Simulation summary

formula, case, method, remark, transition level below conduction band (+1/-1) [eV]
single N-for-O substitution in an amorphous oxide with cation composition In:Ga:Zn = 2:2:1, "O site with Ga–O = 1.84 Å, Zn–O = 2.02 Å and In–O = 2.09 Å before defect formation", HSE06, "a learned potential made the glass; not checked against measurements, and a related check on crystals missed; the RPA puts such levels lower in energy; one site in one model", 0.63